Simulation summary

transition-state theory on r²SCAN+rVV10 predicts that the reaction Si-N + HCl → Si-Cl + H-N of one molecule with one Si-N bond in amorphous Si52N56H16 (a model of Si-rich SiN:H at 13 at.% H concentration) (at one 1.73 Å bond picked as typical, with the attacked Si bonded to 1 H, 2 N and 1 Si, and the leaving N to 3 Si at angles of 108° and 127° to the bond) (remark: not checked against measurements; the glass is a bond-switching model; the highest of 2 saddles; rough, as the saddle's unstable mode wasn't resolved; the attacked bond doesn't fully break; a higher saddle may lie on the way; no tunnelling or back reaction) has a decadic logarithm of the kinetic prefactor in s⁻¹ with the zero-point vibrational term at 900 °C of 11.6.